DFT results

We ran r2SCAN+rVV10 on a surface Al atom (bonded to 3 O, and to O of the adsorbate; 0.3 Å above the adsorbate-free surface's top heavy atom) beside intact adsorbed acetone on clean (0001)-oriented α-Al2O3 surface (areal coverage of 0.73 per square nanometer) and found that its Al–O bond length is 1.72 angstrom and its length of the Al-O bond to the adsorbed species is 1.87 angstrom.